orthorhombic Ge1 O4 Ti1 (Cmmm, No. 65), Al incorporated on the Ti sublattice (Al_Ti), growth conditions giving the lowest defect formation energy | r²SCAN with HSE06 band edges | formation energy ΔEf with the Fermi level at the center of the bandgap: 0.63 eV